Calculated properties

r²SCAN gives BaYbHf₂O₆ [Pmn2₁] a magnetic moment per atom of 0.0 μB per atom.
r2SCAN+U predicts that GeV2O7 [C2/c] has a calculated electronic band gap of 1.9 eV.
r2SCAN+U predicts that CuNb₂O₆ [P222] has a ΔHf of -2.5 eV/atom.
r²SCAN gives the (01-14) surface of Na2Sr2N [P-3m1] (remark: perhaps lowered by a distortion) a surface energy per unit area of 0.3 J/m2.
r²SCAN gives Li₃BC₂ [C2/m] a transparency bandwidth above the lowest plasmon energy of 0.21 eV, a hyperbolic bandwidth of 2.43 eV, a CIELAB chroma of 0.0, a L* of 83, a colour coordinate a* of 0.00 and a b* component in CIE L*a*b* color space of 0.0.
r2SCAN+U predicts that La3WO7 [P21/m] has a largest site-resolved magnetic moment of 0.41 μB, a μ0M of 0.00 T and an E(lowest non-FM order) − E(FM) of -48 meV per magnetic atom.
rev-vdW-DF2 gives CuTe₅ [Cmcm] a ΔHf of 0.0 eV/atom.
r²SCAN gives V₅MoN₆ [P-62m] a V/N of 9 Å³/atom.